Crystal & Space group & Method & Volume [A^3/atom] \\
\hline
InSbCl$_6$ & No. 143 & r2SCAN+rVV10 & 28.1 \\
Ca$_3$Ga$_4$Si$_2$ & No. 12 & r2SCAN meta-GGA & 21.4 \\
LaPoI & No. 59 & r2SCAN+rVV10 & 44.4 \\
Hf$_4$ZnC$_2$ & No. 63 & r2SCAN meta-GGA & 15.7 \\